[HSE with spin-orbit coupling, exact exchange interpolated by composition] In2PSb system at a strain level of −2 percent: lowest indirect valley (X or L) energy above the direct valley = 0.560 eV
[HSE with spin-orbit coupling, exact exchange interpolated by composition] Ga2AsSb: lowest indirect valley (X or L) energy above the direct valley = 0.130 eV
[HSE with spin-orbit coupling, exact exchange interpolated by composition] GaSb system at a strain level of +2 percent: lowest indirect valley (X or L) energy above the direct valley = 0.283 eV
[HSE with spin-orbit coupling, exact exchange interpolated by composition] GaIn3As3P at −1.15% strain: lowest indirect valley (X or L) energy above the direct valley = 0.476 eV
[HSE with spin-orbit coupling, exact exchange interpolated by composition] InSb system at a strain level of +0.5 percent: lowest indirect valley (X or L) energy above the direct valley = 0.726 eV
[HSE with spin-orbit coupling, exact exchange interpolated by composition] Ga3InAs4 system at a strain level of +1.8 percent: lowest indirect valley (X or L) energy above the direct valley = 0.597 eV
[HSE with spin-orbit coupling, exact exchange interpolated by composition] GaIn3As3Sb system at a strain level of −2 percent: lowest indirect valley (X or L) energy above the direct valley = 0.493 eV
[HSE with spin-orbit coupling, exact exchange interpolated by composition] GaInAs2 system at a strain level of +2 percent: lowest indirect valley (X or L) energy above the direct valley = 0.661 eV
[HSE with spin-orbit coupling, exact exchange interpolated by composition] Ga3InAs2Sb2 system at a strain level of +2 percent: lowest indirect valley (X or L) energy above the direct valley = 0.220 eV